First-principles data

Crystal	Symmetry	Functional	Remark	Computed excess of the optical onset over the energy gap [eV]	Energy at which direct absorption first reaches 10 per micrometre [eV]	Direct-transition absorption coefficient α(589 nm) [per μm]	Limiting efficiency of a 0.5-micrometre-thick solar cell based on the direct absorption spectrum [%]
ordered TiI2.5Br0.5	Amm2	r2SCAN+U+rVV10 shifted to the HSE06 gap	-	0.21	2.75	0.018	15.3
Sr2Ru3O10	P-1	r2SCAN shifted to the HSE06 gap	-	0.22	1.84	17	24.8
BaTeSe3	P21/m	r2SCAN+rVV10 shifted to the HSE06 gap	-	0.51	2.26	3.0	19.1
Sr2Cu2Cl7	C2/m	r2SCAN+rVV10 shifted to the HSE06 gap	-	0.00	1.44	0.078	24.3
NaCuZrSe2S	Cmcm	r2SCAN shifted to the HSE06 gap	-	0.13	2.20	8.3	28.6
KMn2SnBr8 (potassium manganese tin bromide)	P-3	r2SCAN+U+rVV10 shifted to the HSE06 gap	-	0.90	2.00	9.3	8.1
Zn2OS	I-42d	r2SCAN shifted to the HSE06 gap	-	0.08	3.77	0.00	9.6
Cs4Ho3ErSe8 (cesium holmium erbium selenide)	R-3m	r2SCAN+rVV10 shifted to the HSE06 gap	4f levels left out	0.75	3.40	0.00	1.6